DFT results

crystal, case, functional, remark, mean out-of-plane polar cation–anion displacement δ_z in the bulk crystal [Å]
a shorted capacitor of wurtzite AlN (0001) between N-ended WN(0001) electrodes, "8 cation planes thick, NiAs-type WN strained to fit the film, abrupt single-domain model", r2SCAN+rVV10, not checked against measurements, 0.59
ferroelectric o-phase (Pca21) Hf0.5Zr0.5O2 (001) layer between two grounded Zr-terminated ZrN (111) contacts, "single-domain ordered-alloy slab with 8 cation planes, rock-salt-structured ZrN strained to match it, abrupt contacts, P = 0 for cubic fluorite", r2SCAN+rVV10, not checked against measurements, 0.29
"capacitor at V = 0 (film: wurtzite AlN (0001), both electrodes: NbN (111) with N termination)", "sharp-interface monodomain model, 8 cation planes, NbN (NaCl prototype, Fm-3m) strained to the film's in-plane cell", r2SCAN+rVV10, not checked against measurements, 0.59
"w-GaN(0001) parallel-plate capacitor (WSi2(110) plates, shorted, V = 0)", "8 cation planes thick, tetragonal WSi2 strained to fit the film, abrupt single-domain model", r2SCAN+rVV10, not checked against measurements, 0.64
a shorted capacitor of polar (Pca21) ZrO2 (001) between Zr-ended ZrN(111) electrodes, "8 cation planes thick, rock-salt ZrN strained to fit the film, abrupt single-domain model, polarization counted from cubic fluorite", r2SCAN+rVV10, not checked against measurements, 0.29
"capacitor at V = 0 (film: wurtzite Al0.67Sc0.33N (0001), both electrodes: TaN (111) with Ta termination)", "idealized single-domain stack with sharp interfaces, film of 8 cation planes with minority cations ordered in zigzag chains, its in-plane lattice imposed on TaN (NaCl prototype)", r2SCAN+rVV10, not checked against measurements, 0.50
a shorted capacitor of wurtzite Ga0.67Sc0.33N (0001) between Al(111) electrodes, "8 cation planes thick, ordered alloy with zigzag chains of the rarer cation, fcc Al strained to fit the film, single domain", r2SCAN+rVV10, not checked against measurements, 0.58
T-phase (P4mm) PbTiO3 (001) layer between two grounded V (001) contacts, "PbO-terminated film of 17 cation planes, bcc V electrodes coherently strained to the film, sharp interfaces, monodomain", r2SCAN+rVV10, not checked against measurements, 0.41
a shorted capacitor of polar (Pca21) Hf0.5Zr0.5O2 (001) between Pt(110) electrodes, "8 cation planes thick, ordered alloy, fcc Pt strained to fit the film, abrupt single-domain model, polarization counted from cubic fluorite", r2SCAN+rVV10, not checked against measurements, 0.29